At the ωB97M-V//ωB97X-D3(BJ) level, gaseous SnCl(NMe2)2 (name: chlorobis(dimethylamido)tin) shows a N 2p share of the extra electron's orbital in the relaxed anion of 65 %, a H 1s share of the extra electron's orbital in the relaxed anion of 16 %, a Sn 5s share of the extra electron's orbital in the relaxed anion of 7 %, a Sn 5p share of the extra electron's orbital in the relaxed anion of 5 % and a root-mean-square radius of the extra electron's orbital in the relaxed anion of 2.0 Å.

According to ωB97M-V//ωB97X-D3(BJ), gaseous Rh(CO)3(NO) (name: tricarbonyl(nitrosyl)rhodium) has a N 2p share of the extra electron's orbital in the relaxed anion of 42 %, a O 2p share of the extra electron's orbital in the relaxed anion of 29 %, a Rh 4d share of the extra electron's orbital in the relaxed anion of 13 %, a C 2p share of the extra electron's orbital in the relaxed anion of 9 % and a root-mean-square radius of the extra electron's orbital in the relaxed anion of 1.9 Å.

At the ωB97M-V//ωB97X-D3(BJ) level, gaseous HNO (name: nitroxyl) shows a N 2p share of the extra electron's orbital in the relaxed anion of 56 %, a O 2p share of the extra electron's orbital in the relaxed anion of 41 % and a root-mean-square radius of the extra electron's orbital in the relaxed anion of 1.3 Å.

According to ωB97M-V//ωB97X-D3(BJ), gaseous AuMe(N2) (name: (dinitrogen)(methyl)gold) has a N 2p share of the extra electron's orbital in the relaxed anion of 82 %, a Au 6s share of the extra electron's orbital in the relaxed anion of 6 %, a C 2p share of the extra electron's orbital in the relaxed anion of 5 %, a share of the extra electron's orbital in the relaxed anion that lies outside the free atoms' occupied shells of 5 % and a root-mean-square radius of the extra electron's orbital in the relaxed anion of 1.9 Å.